DFT results

## Si, tantalum interstitial defect, charge 0, spin 1/2, about C3v symmetry, nucleus: Si with 4 Si at 2.34 to 2.35 Å, 4.53 Å from the atom with the most spin, mean of 3 alike
PBEsol on HSE06 geometries results
remark: sensitive to the k-mesh
net spin on the atom (in its Voronoi cell): 0.006 electrons